Q: What does r2SCAN meta-GGA give for BaCdOS (P63mc)?
A: The mass density is 5.17 g/cc and the cohesive energy per atom is 4.12 eV per atom.

Q: What does r²SCAN+rVV10 give for CdCs2Br2Cl2 (No. 11)?
A: The mass density is 3.90 g/cc, the energy relative to the most stable decomposition products is 49 meV/atom and the cohesive energy per atom is 3.01 eV per atom.

Q: What does r²SCAN+U+rVV10 give for MnW4I14 (manganese tungsten iodide) (No. 8)?
A: The mass density is 5.98 g/cc and the energy relative to the most stable decomposition products is 93 meV/atom.

Task: estimate the r2SCAN meta-GGA result for AlCmO3 (No. 62).
Answer: mass density 10.08 g/cc and cohesive energy per atom 6.65 eV per atom

Q: What does r2SCAN meta-GGA give for Sr2FeSbO6 (C2/m)?
A: The mass density is 5.98 g/cc, the energy relative to the most stable decomposition products is -29 meV/atom and the cohesive energy per atom is 5.17 eV per atom.

Q: What does r2SCAN meta-GGA give for Sr3CoFeO7 (strontium cobalt iron oxide) (No. 107)?
A: The mass density is 5.62 g/cc, the energy relative to the most stable decomposition products is 31 meV/atom, the cohesive energy per atom is 5.18 eV per atom and the density of states at the Fermi energy is 0.28 per eV per atom.

Q: What does r2SCAN meta-GGA give for Cs2CoH7 (cesium cobalt hydride) (No. 111)?
A: The mass density is 3.01 g/cc and the cohesive energy per atom is 2.40 eV per atom.

Task: estimate the r2SCAN meta-GGA result for Li3CuWO5 (lithium copper tungsten oxide) (No. 2).
Answer: mass density 6.14 g/cc, energy relative to the most stable decomposition products 127 meV/atom and cohesive energy per atom 5.07 eV per atom

Task: estimate the DFT (PBE) result for intermetallic GdRh (No. 221).
Answer: mass density 10.41 g/cc, cohesive energy per atom 5.47 eV per atom and density of states at the Fermi energy 0.57 per eV per atom

Task: estimate the r²SCAN+rVV10 result for In2Po2Te (Cc).
Answer: mass density 6.85 g/cc and cohesive energy per atom 2.85 eV per atom

Task: estimate the r2SCAN meta-GGA result for SrCaNb2O6 (strontium calcium niobium oxide) (No. 26).
Answer: mass density 5.37 g/cc, energy relative to the most stable decomposition products 56 meV/atom, cohesive energy per atom 6.44 eV per atom and density of states at the Fermi energy 0.30 per eV per atom

Task: estimate the r2SCAN meta-GGA result for intermetallic TcAl2 (No. 181).
Answer: mass density 5.90 g/cc, energy relative to the most stable decomposition products 39 meV/atom, cohesive energy per atom 4.96 eV per atom and density of states at the Fermi energy 0.62 per eV per atom

Q: What does r2SCAN meta-GGA give for CsPb (P42/nnm)?
A: The mass density is 4.51 g/cc and the cohesive energy per atom is 1.97 eV per atom.

Task: estimate the r2SCAN meta-GGA result for Gd2SiS (I41/amd).
Answer: mass density 6.49 g/cc, energy relative to the most stable decomposition products 36 meV/atom, cohesive energy per atom 5.47 eV per atom and density of states at the Fermi energy 0.18 per eV per atom

Q: What does r²SCAN+U give for Ca2CoFeO6 (P21/c)?
A: The mass density is 4.55 g/cc, the energy relative to the most stable decomposition products is 38 meV/atom and the density of states at the Fermi energy is 0.02 per eV per atom.

Task: estimate the r2SCAN meta-GGA result for NaCuV2O6 (sodium copper vanadium oxide) (No. 15).
Answer: mass density 3.80 g/cc, energy relative to the most stable decomposition products 5 meV/atom and cohesive energy per atom 5.34 eV per atom